Calculated properties

PbMgSe2 (space group Cm)
functional: PBEsol
E$_{form}$: -0.86 eV/atom

monoclinic ordered Sn$_{0.5}$Ge$_{0.5}$Si$_2$N$_4$ (space group Pm), -1% uniaxial strain along [100]
functional: HSE06@PBE
calculated E$_{gap}$: 4.30 eV

rhombohedral MgZn$_6$Te$_7$ (space group R3m), +1.5% biaxial strain in the (11-20) plane
functional: r²SCAN
m$_e$*: 0.12 mₑ

tetragonal Pt$_5$Ni$_2$ (space group I4/mmm), +0.5% uniaxial strain along [110]
functional: HSE06
remark: doubtful: the cells may be in different spin or electronic states, so their differences needn't come from the stated change
electronic density of states near the Fermi level (within about 0.2 eV): 0.549 states/eV per atom
spin polarisation near the Fermi level: -46.57 %
maximum local spin moment: 1.089 Bohr magnetons
strain energy per atom: -2.608 meV/atom
stress along the uniaxial loading direction (positive for tension): -1.507 GPa

trigonal Na$_2$SrSe$_2$ (space group P$\bar{3}$m1), -2% biaxial strain in the (11-20) plane
functional: r2SCAN0
calculated E$_g$^dir: 4.398 eV

orthorhombic PdSn$_3$ (space group Cmce), -0.5% biaxial strain in the (001) plane
functional: LDA
electronic density of states near the Fermi level (within about 0.4 eV): 0.375 states/eV per atom

tetragonal BeNaAgSiSe$_4$ (space group I$\bar{4}$), I-4 order with 33% unlike pairs
functional: PET-OMat-S (machine-learned potential)
volume per atom: 23.8 Å3/atom

trigonal BaSi2 (space group P-3m1), +1.5% biaxial strain in the (11-20) plane
functional: N12-SX
calculated E$_{gap}$: 0.00 eV
experiment: unstrained BaSi2 (phase not stated): band gap 1.3 eV (indirect, approximate)

thiourea (CH4N2S) phase VI (space group Pnma), at 1 GPa
functional: r2SCAN+D3(BJ)
longest S bond length in the first coordination shell: 1.710 Å
relative change in volume ΔV/V$_0$: -6.147 %

Fe6GaSi (space group P-6m2)
functional: PBEsol
electronic density of states near the Fermi level (within about 0.2 eV): 0.827 states/eV per atom
spin polarisation near the Fermi level: -7.47 %
maximum local spin moment: 2.062 Bohr magnetons
magnetocrystalline anisotropy per atom (positive favours an easy axis over an easy plane): -0.005 meV/atom
E$_{MCA}$/V (easy axis positive): -0.072 MJ/m³
orbital moment of the most magnetic element: 0.051 Bohr magnetons

monoclinic ordered Zr$_{0.75}$Hf$_{0.25}$Se$_{0.5}$Te$_{1.5}$ (space group P2/m)
functional: r2SCAN+rVV10
E$_{form}$: -1.16 eV/atom

Pt2Ga5 (space group R-3m)
functional: r²SCAN
E$_{form}$: -0.50 eV/atom

Ag2FeCuP2O8 (space group P-4), -1.5% uniaxial strain along [001]
functional: optPBE-vdW
net magnetic moment μ: 0.31 μB per atom

Hf2Te3SeCl4 (space group Cm), on the lattice of Hf2Te3SCl4
functional: evGW0@r2SCAN
calculated E$_g$^dir: 1.718 eV

rhombohedral Sr$_2$La$_2$ZnW$_2$O$_{12}$ (space group R$\bar{3}$m)
functional: r²SCAN
E$_{form}$: -2.97 eV/atom

trigonal V$_2$C (space group P$\bar{3}$m1)
functional: PET-MAD-S 1.6 (machine-learned potential)
shear modulus (VRH average): 116.6 GPa
Hill-averaged Young's modulus: 295.9 GPa
elastic stiffness c11: 459.9 GPa
elastic stiffness c12: 87.49 GPa
elastic stiffness c13: 93.23 GPa
elastic stiffness c33: 450.9 GPa